Computed values

Hf1 Pt1 S4 [P2/m, #10], (100)-plane biaxial strain: -1.2% by PBE+D3(BJ) → V/N 19.5 Å^3/atom